Calculated properties

We ran DFT-r2SCAN on the (100) surface of Sr2ScO3Cl (P4/nmm) (8.1 Å film) and found that its surface energy γ is 0.8 J/m².

We ran HISS+SOC on a (010)-oriented surface of PbGe2F6 (C2/m) (film 13.9 angstroms in thickness) (remark: doubtful: it includes the strain energy of another functional's geometry) and found that its surface energy γ is 0.0 J/m².

We ran PBEsol+SOC on a (010)-oriented surface of NiFe5 (C2/m) (film 3.6 angstroms in thickness) (remark: not the ground state) and found that its surface energy γ is 2.8 J/m².

When a (010)-oriented surface of ordered PbSe0.5Te0.5 (Pmn2_1) (film 12.6 angstroms in thickness) is calculated with DFT-PBEsol, the surface energy γ is 0.2 J/m².

When a (100)-oriented surface of RuWO4 (Cmmm) (film 10.2 angstroms in thickness) is calculated with DFT-PBEsol, the surface energy γ is 1.7 J/m².

When a (110)-oriented surface of CuRu4Ti5 (P4/m) (film 14.4 angstroms in thickness) is calculated with PET-MAD-S 1.6 (machine-learned potential) (remark: doubtful: the cells may differ in a second way, such as a distortion that only some of them made, so their differences needn't come from the stated change), the surface energy γ is 3.0 J/m².

We ran DFT-PBEsol on a (100)-oriented surface of AlHg2AgS4 (I-42m) (film 11.5 angstroms in thickness) and found that its surface energy γ is 0.4 J/m².

When a (100)-oriented surface of NbK2FrO4 (I-42m) (film 13.0 angstroms in thickness) is calculated with PET-MAD-S 1.6 (machine-learned potential), the surface energy γ is 0.4 J/m².

When a (10-10)-oriented surface of In2Ti6N (P-3m1) (film 20.4 angstroms in thickness) is calculated with DFT-PBEsol, the surface energy γ is 1.8 J/m².

When a (10-11)-oriented surface of potassium trifluorostannate(II) (R-3) (film 16.0 angstroms in thickness) is calculated with DFT-PBEsol, the surface energy γ is 0.3 J/m².

When a (11-20)-oriented surface of Al4CuAg (P3m1) (film 4.2 angstroms in thickness) is calculated with r2SCAN+rVV10 (remark: doubtful: the cells may differ in a second way, such as a distortion that only some of them made, so their differences needn't come from the stated change), the surface energy γ is 1.3 J/m².

When the (100) surface of CaNiO3 (I4/mcm) (7.6 Å film) is calculated with DFT-r2SCAN, the surface energy γ is 1.1 J/m².

We ran DFT-PBEsol on a (11-20)-oriented surface of Cu2CaSrP2 (P-3m1) (film 8.0 angstroms in thickness) and found that its surface energy γ is 1.1 J/m².

When a (010)-oriented surface of Sn2PbK2Se4 (C2/m) (film 6.2 angstroms in thickness) is calculated with DFT-r2SCAN, the surface energy γ is 0.4 J/m².

We ran DFT-r2SCAN on a (11-20)-oriented surface of Al2Au2MgBa (P-3m1) (film 6.7 angstroms in thickness) and found that its surface energy γ is 0.9 J/m².

We ran TM on a (111)-oriented surface of In2Pd (Fm-3m) (film 14.7 angstroms in thickness) (remark: doubtful: it includes the strain energy of another functional's geometry) and found that its surface energy γ is 1.0 J/m².

When the (11-20) surface of IrCo3Ni (R3m) (7.7 Å film) is calculated with DFT-PBEsol, the surface energy γ is 2.7 J/m².

When a (001)-oriented surface of NiFeSe4 (P2_1/c) (film 11.5 angstroms in thickness) is calculated with DFT-r2SCAN (remark: doubtful: it includes the strain energy of another functional's geometry), the surface energy γ is 0.5 J/m².

When a (010)-oriented surface of W2Ta3C5 (Immm) (film 4.4 angstroms in thickness) is calculated with DFT-HSE06 (remark: doubtful: it includes the strain energy of another functional's geometry), the surface energy γ is 1.6 J/m².

We ran DFT-r2SCAN on the (10-11) surface of CaSn2Bi2 (R-3m) (11.6 Å film) and found that its surface energy γ is 0.7 J/m².

When a (100)-oriented surface of Cu4Ag2Ni (I4mm) (film 6.9 angstroms in thickness) is calculated with TM (remark: doubtful: it includes the strain energy of another functional's geometry), the surface energy γ is 2.0 J/m².

When the (100) surface of YMoN3 (Ama2) (11.2 Å film) is calculated with mBEEF (remark: doubtful: it includes the strain energy of another functional's geometry), the surface energy γ is 1.2 J/m².

We ran WC on a (010)-oriented surface of AgLa2F8 (C2/m) (film 16.9 angstroms in thickness) (remark: doubtful: it includes the strain energy of another functional's geometry) and found that its surface energy γ is 0.5 J/m².

When a (100)-oriented surface of Zn3BeS4 (I-42m) (film 13.1 angstroms in thickness) is calculated with PET-OMat-S (machine-learned potential), the surface energy γ is 1.2 J/m².

When a (10-10)-oriented surface of NaClF2 (R-3m) (film 8.6 angstroms in thickness) is calculated with PET-MAD-S 1.6+D3(BJ) (machine-learned potential), the surface energy γ is 0.4 J/m².

We ran SevenNet-0 (machine-learned potential) on a (100)-oriented surface of SnNbHf (I4/mmm) (film 6.0 angstroms in thickness) and found that its surface energy γ is 1.7 J/m².

When a (110)-oriented surface of MnK2H6 (Fm-3m) (film 11.4 angstroms in thickness) is calculated with DFT-r2SCAN, the surface energy γ is 0.2 J/m².

We ran r2SCAN+D3(BJ)+SOC on a (0001)-oriented surface of Fr3As (P6_3/mmc) (film 17.0 angstroms in thickness) (remark: doubtful: it includes the strain energy of another functional's geometry) and found that its surface energy γ is 0.2 J/m².

We ran DFT-r2SCAN on a (11-20)-oriented surface of SnBa2Te3 (P-3m1) (film 9.5 angstroms in thickness) and found that its surface energy γ is 0.4 J/m².

We ran HSEsol on a (111)-oriented surface of Mg2Ca6N (Fm-3m) (film 5.9 angstroms in thickness) (remark: doubtful: it includes the strain energy of another functional's geometry) and found that its surface energy γ is 0.6 J/m².

We ran DFT-r2SCAN on a (100)-oriented surface of Al5Fe2Ti (I4/mmm) (film 7.8 angstroms in thickness) and found that its surface energy γ is 1.8 J/m².

We ran r2SCAN+SOC on a (0001)-oriented surface of Ga2Ag3 (R-3) (film 10.7 angstroms in thickness) (remark: doubtful: it includes the strain energy of another functional's geometry) and found that its surface energy γ is 0.6 J/m².